ordered Hg₀.₅Cd₀.₅S (P2₁/m, No. 11) by r2SCAN+rVV10 => electron effective mass m* 0.20 m0
NbPt6Al (P4/mmm) by r²SCAN => product of resistivity and electron mean free path along the least favourable axis 48.2 ×10⁻¹⁶ Ω m²
Na₂LiAgSe₂ (Ibam, No. 72) by HSE => theoretical Eg 1.85 eV
perovskite EuPdH₃ by r²SCAN => magnetization M 1.39 μB/atom
ordered LaTe₂Se₀.₅S₀.₅ (Amm2, No. 38) by r2SCAN+rVV10 => shear modulus 26.6 GPa, E 67.4 GPa, negative ratio of transverse to axial strain 0.26, density 6.37 g/cc, bulk modulus B 42.2 GPa, universal anisotropy index A^U 2.0
ScZr₂As (Cmcm, No. 63) by r²SCAN => shear modulus 54.2 GPa, E 138 GPa, negative ratio of transverse to axial strain 0.27, density 5.94 g/cc, bulk modulus B 97.7 GPa, universal anisotropy index A^U 0.47
Ba₆PdP₂ (C2/m, No. 12) by r2SCAN+rVV10 => C11 18.0 GPa, C12 9.6 GPa, C13 12.5 GPa, C22 32.9 GPa, C23 7.5 GPa, C33 20.4 GPa
Sr2Au6ZnSn (C2/m) by r²SCAN => electron occupation of the 5p subshell per tin atom 3.3, centre of gravity of the occupied Sn 5p states with respect to the Fermi energy -3.12 eV